Calculated properties

formula  symmetry  method  result
ScPdPtZn  F-43m  DFT (PBEsol)  theoretical VBM–CBM gap 0.0 eV
CaLaCoCu  C2  DFT-LDA  DOS within ~0.4 eV of EF 0.793 states/eV per atom